Computed values

NiAl (space group Pm-3m), vacant Al site
functional: RPBE
remark: the same calculation in r2SCAN missed its lab check on diffusion in compounds; its lowest form is Ni vacancy plus Ni on Al's site
E_f,eff (300 °C, stoichiometric composition): 1.14 eV

indium-doped Si3Ge (P-4m2) containing 1.9×10²⁰ cm⁻³ of substitutional In_Ge (1.56% of that sublattice), ordered alloy, periodic array of neutral dopants, at the undoped r2SCAN lattice, no spin-orbit coupling
functional: LAK on r2SCAN geometries
remark: not checked against measurements
penetration of the Fermi level into the valence band of the impurity-free host with as many holes in a uniform negative background: 0.120 eV

InGaZnO4 in a low-density amorphous state at 4.75 g/cm³, O atom (bonded to 2 In and 1 Ga at 1.84 to 2.16 Å), defect-free, quenched sample 8
functional: r2SCAN
remark: such values missed their lab check; a learned potential made the glass
¹⁷O C_Q: 3.63 MHz
asymmetry parameter of the nuclear quadrupole interaction: 0.09

reaction Rh(EtCp)(chd)* + O* → Rh(cyclo[CH2CHCHCHCHCH])(EtCp)* + OH* on Rh(111), chd: 1,3-cyclohexadiene
functional: optB88-vdW//rev-vdW-DF2
remark: the same calculation in rev-vdW-DF2 missed its lab check
E_act vs. separately adsorbed reactants: 1.20 eV